DFT results

Task: estimate the DD-r2SCAN result for C on O's site next to a vacancy of O in monoclinic HfO2 (P21/c) (on the O site with 4 Hf neighbours at a mean 2.20 Å and the O site with 3 Hf neighbours at a mean 2.08 Å, net spin 1 μB at charge +1 and 0 μB at charge 0) (remark: one charge is never the lowest (negative U); such values missed their lab check).
Answer: vertical emission energy if radiative (electron capture at charge +1) 2.65 eV and vertical photoionization energy (electron release from charge 0) 4.78 eV